Calculated properties

HSE run on regular Si-Ge bond near the interface of SiO2 on Ge(001), 0.2 Å into the amorphous SiO2 from interface 2, total charge 0, reaction: Si-Ge + HF → Si-F + H-Ge (remark: one path at one site in one model; an end point may not be fully relaxed; the path dips below its start; not checked against measurements) finished: reaction energy (negative = exothermic) = -0.30 eV
RPBE run on regular Si-O bond near the interface of SiO2 on relaxed Si0.25Ge0.75(001), 2.1 Å into the amorphous SiO2 from interface 1, total charge 0, reaction: among the atoms of Si-O + H2, a step that breaks Si-O and H-H and forms Si-H and O-H (remark: one path at one site in one model; not checked against measurements) finished: reaction energy (negative = exothermic) = 1.82 eV